DFT results

Crystal & Functional & Remark & n-type SBH [eV] & p-type SBH [eV] \\
\hline
Cu(100)/single-layer MoSSe (S side down) & r2SCAN+rVV10 with HSE06 band edges & this method failed a lab check: a barrier's change between two contacts, against spectra & 0.446 & 1.501 \\
YSe/GaN(10-10) interface & r2SCAN with HSE06 band edges & this method failed its lab check & 0.99 & 2.16 \\